Calculated properties

* W (Im$\bar{3}$m), tensile loading in the [110] direction, uniaxial stress state: r²SCAN true tensile stress at 15% strain 42.9 GPa, true tensile stress at 17.5% strain 47.0 GPa, true tensile stress at 20% strain 50.3 GPa
* GaAs (F$\bar{4}$3m), stretched along [111] with all other stress components relaxed to a constant 8 GPa hydrostatic pressure, stress and strain in excess of their hydrostatic values: r²SCAN true tensile stress at 15% strain 20.4 GPa, true tensile stress at 17.5% strain 21.9 GPa, true tensile stress at 20% strain 22.5 GPa, true tensile stress at 21.4% strain 22.6 GPa, true tensile stress at 22.5% strain 22.5 GPa, true tensile stress at 23.8% strain 22.2 GPa
* Si (Fd-3m), ordered alloy with Ge on 1 of 2 Si sites, neutral SiGe cell of symmetry F-43m, in tension along [111], other stresses relaxed: r²SCAN true tensile stress at 15% strain 17.5 GPa, true tensile stress at 17.5% strain 17.9 GPa, true tensile stress at 20% strain 17.8 GPa, true tensile stress at 22.5% strain 16.8 GPa
* Mo (Im$\bar{3}$m), under uniaxial strain perpendicular to (111), in-plane lattice parameters fixed: GGA-PBEsol (remark: past the first instability in r2SCAN) true tensile stress at 33% strain 46.2 GPa, true tensile stress at 36% strain 45.8 GPa, true tensile stress at 39% strain 45.7 GPa, true tensile stress at 42% strain 45.8 GPa, true tensile stress at 45% strain 45.8 GPa, true tensile stress at 48% strain 45.6 GPa
* RuAl (Pm$\bar{3}$m), constant hydrostatic P = −2 GPa, tension ∥ [111], other σ$_{ij}$ relaxed, σ and ε referenced to the state under P alone: RPBE (remark: past the first instability in r2SCAN) true tensile stress at 15% strain 19.8 GPa, true tensile stress at 17.5% strain 19.9 GPa, true tensile stress at 20% strain 19.5 GPa, true tensile stress at 22.5% strain 19.6 GPa, true tensile stress at 25% strain 19.7 GPa, true tensile stress at 27.5% strain 19.6 GPa
* WSi$_{2}$ (I4/mmm), C11b, uniaxial tension along [100] superimposed on a constant 8 GPa hydrostatic pressure, remaining stresses relaxed, stress and strain zeroed at the hydrostatic state: GGA-PBEsol true tensile stress at 1% strain 4.25 GPa, true tensile stress at 2.5% strain 10.2 GPa, true tensile stress at 5% strain 19.0 GPa, true tensile stress at 7.5% strain 26.5 GPa, true tensile stress at 10% strain 32.9 GPa, true tensile stress at 12.5% strain 38.1 GPa
* InP (F$\bar{4}$3m), periodically ordered alloy containing 1 Sc_In per 8 In lattice sites, electrically neutral F$\bar{4}$3m cell of In$_{7}$ScP$_{8}$, tensile test along [111], fully relaxed apart from the imposed strain: GGA-PBEsol true tensile stress at 15% strain 11.7 GPa, true tensile stress at 17.5% strain 12.1 GPa, true tensile stress at 18.8% strain 12.0 GPa, true tensile stress at 20% strain 11.3 GPa
* TiSi$_{2}$ (Fddd), C54 phase, b < a < c, uniaxial tension along [001], all other stress components relaxed: RPBE true tensile stress at 1% strain 3.61 GPa, true tensile stress at 2.5% strain 8.38 GPa, true tensile stress at 5% strain 14.6 GPa, true tensile stress at 7.5% strain 19.4 GPa